Computed values

LAK on r2SCAN geometries predicts that an O atom (of a hydroxyl; neighbours Zn at 2.02 Å (which has 4 O), In at 2.17 Å (5 O), In at 2.32 Å (5 O); H at 0.990 Å; 0.99 Å from the defect) at interstitial H (charge -1; as a hydroxyl; nearest metals In at 2.5 Å, Zn at 2.6 Å, In at 2.6 Å, Ga at 2.8 Å and Zn at 2.8 Å) in amorphous InGaZnO4 (cooled at 3 K/ps) (remark: such values missed their lab check; a learned potential made the glass; it may ionize in a larger cell; metals trap two of the electrons, and in HSE06 such forms are almost never as stable as charge +1) has a quadrupole coupling C_Q of ¹⁷O of -5.02 MHz and a field-gradient asymmetry η of 0.21.